First-principles data

TiZrTe4 (space group P2/m, no. 10), Co atom occupying a Ti lattice site, 1 in 4; r2SCAN+rVV10; density of states within about 0.4 eV of the Fermi level: 0.337 states/eV per atom
AlPtCoTi (space group I-4m2, no. 119), neutral missing Pt atom, 32-atom cell; LAK; density of states within about 0.4 eV of the Fermi level: 0.363 states/eV per atom
La3YSb3Bi (space group Immm); r²SCAN (remark: doubtful: the average over energy may be far from the value at the Fermi level itself, and can even change the other way); density of states within about 0.4 eV of the Fermi level: 0.122 states/eV per atom
Cr3Ge (space group Pm-3n, no. 223), Cd atom occupying a Ge lattice site, 1 in 8; optB88-vdW; density of states within about 0.4 eV of the Fermi level: 0.766 states/eV per atom